Simulation summary

We ran scalar-relativistic MP2 on a neutral Ru atom interacting with a neutral In atom in vacuum (lowest electronic state found, relative to the separate atoms) (remark: not checked against measurements) and found that its energy relative to the separated atoms at R = 2 Å is 0.614 eV, its energy relative to the separated atoms at R = 2.2 Å is -1.725 eV and its energy relative to the separated atoms at R = 2.4 Å is -1.769 eV.